First-principles data

Q: What does DFT-PBEsol give for KAl₂NbO₆ (R3)?
A: The electron effective mass m* is 2.01 mₑ.